DFT results

At the DFT (r2SCAN) level, AgCdInS3 (P1) shows a lowest energy change on exchanging the positions of two dissimilar atoms of 0.10 eV. At the DFT (r2SCAN) level, Na3Bi4Te8 (P-3m1) shows an average volume per atom of 33.5 Å³/atom. At the DFT (r2SCAN) level, BaNiGe2 (Cmcm, No. 63) shows a mass per unit volume of 6.51 g/cm³, an energy above the convex hull of competing phases of 98 meV atom⁻¹, an atomization energy per atom of 4.08 eV/atom and a Fermi-level density of states of 0.64 per eV per atom. At the r²SCAN+rVV10 level, calcite-type GaBO3 (R-3c) shows a calculated E_gap of 5.10 eV. At the DFT (r2SCAN) level, CaDy4Pd2Bi (I4/mcm) shows an average volume per atom of 26.0 Å³/atom. According to hybrid DFT (HSE06), KNaMg2H6 (Fm-3m, No. 225) has a calculated minimum direct band gap of 4.24 eV. At the DFT (r2SCAN) level, W9ZnC8 (P-6m2, No. 187) shows a heat of formation of -0.12 eV/atom. At the HSE (25% exact exchange in Si, 33% in Ge) defect energies with mass action level, 850 °C-grown Ge with 10^20.02/cm³ Ga doping (remark: an upper limit) shows a base-10 logarithm of the compensating charge per cubic centimeter of 12.